First-principles data

At the r²SCAN level, Hg substituting for Ga (HgGa) (site 1 of 2) in Ga₄O₇Sr in C2/c (substituted fraction x = 1/8) shows a net μ_spin per cell of 1 μ_B and a maximum site-projected spin moment of 0.212 μ_B.
At the SOGGA11-X level, a neutral Ag vacancy in Ca2AgZn2P3 in P63/mmc (48-atom cell) (remark: doubtful) shows a net μ_spin per cell of 0.000 μ_B and a maximum site-projected spin moment of 0.000 μ_B.
At the LDA level, a neutral vacant O site (VO) (site 2 of 3) in tavorite-type FeHO₅S (32-atom simulation cell) (remark: not the ground state; doubtful: the moment doesn't fit the electron count, so bands are partly filled on this k-mesh) shows a net μ_spin per cell of 18.32 μ_B and a maximum site-projected spin moment of 3.761 μ_B.
At the r²SCAN level, P substituting for O in RaB2SnO6 in R-3 (1 in 18) (remark: doubtful: the cell isn't fully relaxed) shows a net μ_spin per cell of 1 μ_B and a maximum site-projected spin moment of 0.317 μ_B.
According to r²SCAN, Er substituting for Sr (ErSr) (8-fold site) in HfO₃Sr in Cmcm (Er doping level: 25%) (remark: doubtful) has a net μ_spin per cell of 2.43 μ_B and a maximum site-projected spin moment of 2.428 μ_B.
According to SCAN+rVV10, Zn substituting for Tl (ZnTl) (next to 2 At and 4 Br) in AtBr₃Tl₄ in Cmmm (substituted fraction x = 1/16) has a net μ_spin per cell of 1.001 μ_B and a maximum site-projected spin moment of 0.346 μ_B.
According to r²SCAN+rVV10, a neutral vacant O site (VO) in Ca₃CoMnO₆ in R-3c (44-atom simulation cell) has a net μ_spin per cell of 24 μ_B and a maximum site-projected spin moment of 3.067 μ_B.
At the vdW-DF-C09 level, a neutral As interstitial in Ga6NP2As3 in C2 (36-atom cell) (remark: doubtful) shows a net μ_spin per cell of 0.319 μ_B and a maximum site-projected spin moment of 0.101 μ_B.